First-principles data

DD-RSH-CAM run on rhombohedral antimony tritelluride (space group R-3m), interstitial cobalt atom (remark: this charge state isn't settled) finished: minimum Co–Te interatomic distance in charge state +2 = 2.60 Å